Crystal; Space group; Case; Method; Remark; Result
Ba2CaIn2Sb4(010) slab; #12; 10.2 Å film; hybrid DFT (HSE06); -; calculated energy gap 0.00 eV
Co6Ga5Al(010) slab; #65; 18.1 Å film; hybrid DFT (HSE06); doubtful: it includes the strain energy of another functional's geometry; surface formation energy 1.71 J/m²
Cs2Li3Br5; C2/m; Te substituting for Br (4-fold site), 1 in 15; hybrid DFT (HSE06); -; "calculated maximum bandgap in the neighbourhood of the Fermi energy 2.534 eV; calculated E_gap (HOMO-LUMO) 1.611 eV; cell spin magnetic moment 1 Bohr magnetons; maximum spin magnetic moment on a single atom 0.462 Bohr magnetons"
V4Ru3Co; #123; Mo_{Ru} (8-fold site), 1 in 12; DFT (r2SCAN); -; "a-axis lattice constant 2.990 Å; cell parameter along the c axis 11.73 Å; average distance from the impurity site to the 8 nearest atoms 2.578 Å; ΔV_atom/V_atom 0.152 %"
InGaAl4Sb6; #1; Si_{Al} (site 3 of 4), 1 in 8; DFT (PBEsol); -; calculated E_gap (HOMO-LUMO) 0.000 eV
TaAu4(110) slab; #139; 4.1 Å film; DFT (r2SCAN); -; surface formation energy 1.42 J/m²
Fe2Co3; I4/mmm; Cu substituting for Co (8-fold site), 1 in 15; DFT (r2SCAN); -; substitutional energy 0.97 eV
TaPt(001) slab; #51; 10.0 Å film; hybrid DFT (HSE06); -; work function Φ 3.86 eV